First-principles data

With hybrid DFT (HSE06), we obtain for interstitial Cr neighboring Zn on a lattice site in silicon (charge -1, spin 5/2, about C3v symmetry, nucleus: Cr with 1 Zn at 2.48 Å and 9 Si at 2.51 to 2.78 Å, part of the defect and with the most spin) (remark: transition-metal guests' couplings missed their lab check; the orbital term is left out, and may be large) a ⁵³Cr isotropic HFCC a_iso of 16.1 MHz and an axial part (A∥ − A_iso)/2 of the ⁵³Cr hyperfine tensor of -0.06 MHz.

With RPBE on r2SCAN+rVV10 geometries, we obtain for a polar o-phase (Pca21) Hf0.5Zr0.5O2 (111) layer between two grounded Rh (111) contacts (6 cation planes thick, ordered alloy, fcc Rh strained to fit the film, abrupt single-domain model, polarization counted from cubic fluorite, with 1/2 H added for each outermost cation at its top interface, polarized away from the top interface) (remark: the same calculation in HSE06 missed its lab check) a Schottky barrier for electrons Φ_Bn (P away from the contact) of 1.95 eV, an electron barrier Φ_e at the interface with positive bound polarization charge of 1.97 eV, a hole barrier Φ_h at the interface with negative bound polarization charge of 2.18 eV and a hole SBH at the interface on the head side of the polarization vector of 2.15 eV.

Calculations on a surface O atom (bonded to H, and to Si of the adsorbate; 1.9 Å above the adsorbate-free surface's top heavy atom) beside reacted SiH3(NMe2) (split into C2H7NSi (on Ir and O), H (on Ir) and OH (with O from the slab, with no bond to the surface)) on p(2×2)-O/Ir(111) (0.25 ML, fcc hollow) (θ = 0.98 nm⁻²) with r2SCAN+rVV10 (remark: other products may be lower) yield a d_O-H of 0.96 angstrom and a surface–adsorbate O–Si bond length of 1.64 angstrom.

With PBEsol on r2SCAN geometries, we obtain for Sn interstitial in a-TiN (starting positions at the largest voids, after relaxation, mean over sites) (remark: not checked against measurements; a learned potential made the glass; the glass settled further at some sites; an estimate, as the glass settled further at some sites) a formation energy in the Sn-rich limit (bulk Sn reference) of 1.69 eV.